Simulation summary

AgNa7Te4 [P42/nmc]; r2SCAN+rVV10; total magnetic moment per atom: 0.00 μB per atom
PbLi2TeO6 [Pnn2]; r2SCAN+rVV10; total magnetic moment per atom: 0.00 μB per atom
Sr4BiSe2I [I4/mmm]; HSEsol; total magnetic moment per atom: 0.00 μB per atom
K3VS4 [Pnma]; r2SCAN+rVV10; total magnetic moment per atom: 0.00 μB per atom